Simulation summary

| Formula | Symmetry | Functional | Result | measured |
|---|---|---|---|---|
| Ca<sub>3</sub>Mg<sub>2</sub>WSi<sub>2</sub>O<sub>12</sub> | I4<sub>1</sub>/acd, #142 | r2SCAN meta-GGA | density ρ 4.30 g cm⁻³; ΔE vs. competing phases 59 meV atom⁻¹; cohesive energy 6.11 eV/atom | - |
| TlLu<sub>7</sub>Ge<sub>4</sub>O<sub>20</sub> | Pc, #7 | r2SCAN meta-GGA | density ρ 7.79 g cm⁻³; ΔE vs. competing phases 30 meV atom⁻¹; cohesive energy 6.16 eV/atom | - |
| ScZr<sub>5</sub>GeN<sub>2</sub>Te | Pmmn, #59 | GGA-PBEsol | density ρ 7.12 g cm⁻³; ΔE vs. competing phases 30 meV atom⁻¹; Fermi-level density of states 0.39 per eV per atom | - |
| MgSnF6 | R-3 | r2SCAN+rVV10 | density ρ 4.22 g cm⁻³; ΔE vs. competing phases -87 meV atom⁻¹; cohesive energy 4.51 eV/atom | - |
| MgZnBeTe3 | P61 | r2SCAN+rVV10 | density ρ 4.82 g cm⁻³; ΔE vs. competing phases 35 meV atom⁻¹; cohesive energy 3.12 eV/atom | - |
| HgZn3O4 | P21 | r2SCAN+rVV10 | density ρ 7.47 g cm⁻³; cohesive energy 3.43 eV/atom | - |
| BaO (baria) | P6<sub>3</sub>/mmc, #194 | r2SCAN+rVV10 | density ρ 6.17 g cm⁻³; ΔE vs. competing phases 8 meV atom⁻¹; cohesive energy 5.36 eV/atom | BaO (Fm-3m): cohesive energy 5.15 eV per atom (from formation heats); BaO (cubic, Fm-3m): density 5.992 g/cm³ (single crystal, 298 K) |
| skutterudite Co<sub>2</sub>Ge<sub>3</sub>S<sub>3</sub> | R-3, #148 | r2SCAN meta-GGA | density ρ 5.60 g cm⁻³; ΔE vs. competing phases -73 meV atom⁻¹; cohesive energy 4.14 eV/atom | Co2Ge3S3 (R3): density 5.54 g/cm³ (directly measured density) |
| ZrGe<sub>7</sub>O<sub>16</sub> | P2, #3 | HSE06 hybrid DFT | density ρ 3.51 g cm⁻³; ΔE vs. competing phases 65 meV atom⁻¹ | - |
| Y<sub>2</sub>Pd<sub>2</sub>O<sub>7</sub> | Fd-3m, #227 | r2SCAN+rVV10 | density ρ 6.45 g cm⁻³; ΔE vs. competing phases -116 meV atom⁻¹; cohesive energy 5.62 eV/atom | - |
| Ca<sub>6</sub>La<sub>6</sub>Ga<sub>18</sub>GeO<sub>6</sub>S<sub>35</sub> | P1, #1 | HSE06 hybrid DFT | density ρ 3.77 g cm⁻³ | - |
| K<sub>6</sub>Au<sub>2</sub>PbO<sub>2</sub> | Fd-3m, #227 | r2SCAN+rVV10 | density ρ 4.80 g cm⁻³; ΔE vs. competing phases 32 meV atom⁻¹; cohesive energy 2.77 eV/atom | - |
| ordered Li<sub>3</sub>Mg<sub>0.5</sub>Cd<sub>1.5</sub>SbO<sub>6</sub> | P2, #3 | r2SCAN meta-GGA | density ρ 5.51 g cm⁻³; ΔE vs. competing phases 32 meV atom⁻¹; cohesive energy 4.12 eV/atom | - |
| Mg<sub>2</sub>RhPt<sub>2</sub> | I4/mmm, #139 | GGA-PBEsol | density ρ 11.95 g cm⁻³; Fermi-level density of states 0.53 per eV per atom | - |
| CsPr<sub>5</sub>Ru<sub>9</sub>Ir<sub>3</sub>Si<sub>10</sub>Bi<sub>2</sub> | Pmm2, #25 | r2SCAN meta-GGA | density ρ 8.61 g cm⁻³; ΔE vs. competing phases 61 meV atom⁻¹; Fermi-level density of states 0.48 per eV per atom | - |
| Ti2GeSi3 | Pmmn | r2SCAN meta-GGA | density ρ 4.77 g cm⁻³; ΔE vs. competing phases 38 meV atom⁻¹; cohesive energy 5.04 eV/atom; Fermi-level density of states 0.22 per eV per atom | - |